| Formula | Symmetry | System | Theory | Remark | Result |
|---|---|---|---|---|---|
| Al(N(CH3)2)3 adsorbed on Al-terminated RuAl(100) precovered with 6.2 CO per nm² | - | periodic surface cell of 1.61 square nanometres | rev-vdW-DF2 | this method missed its lab check on clean surfaces; an adsorbed state may be short-lived | adsorption energy (negative if bound) -0.69 eV |
| initially bare Si(111), with adatoms and rest atoms (2×2), after adsorbing 2.0 HF per nm² | - | 1.53 nm² cell | r2SCAN+rVV10 | a rebuilt layer, which a real surface needn't reach | mean Bader charge before the modification (surface Si bonded to 1 F of the added atoms) 0.13 e; mean Bader charge after the modification (surface Si bonded to 1 F of the added atoms) 0.93 e; mean length of the intact back bonds to Si before the modification (surface Si bonded to 1 F of the added atoms) 2.458 Å; mean length of the intact back bonds to Si after the modification (surface Si bonded to 1 F of the added atoms) 2.463 Å |
| cyclo[C(CH2CH3)CH2CH2CH2CH] adsorbed on Rh(100) | - | - | detailed balance with unit sticking on optB88-vdW//rev-vdW-DF2 | the same calculation in rev-vdW-DF2 missed its lab check on binding energies | log10 of the desorption rate constant in s⁻¹ (200 °C) 0.3; log10 of the desorption rate constant in s⁻¹ (300 °C) 3.4; log10 of the desorption rate constant in s⁻¹ (400 °C) 5.5 |
| cubic BAs | No. 216 | interstitial N diffusion, path: the lowest for long-range travel, charge +1 | DFT (r2SCAN) | not checked against measurements | migration barrier at a hydrostatic volume change of -1.5% 1.467 eV; migration barrier at a hydrostatic volume change of +1.5% 1.499 eV; migration barrier at -2% biaxial strain in the (001) plane in the most favourable orientation 1.591 eV; migration barrier at +2% biaxial strain in the (001) plane in the most favourable orientation 1.555 eV; migration barrier at -1% strain under uniaxial stress along [110] in the most favourable orientation 1.537 eV; migration barrier at +1% strain under uniaxial stress along [110] in the most favourable orientation 1.448 eV |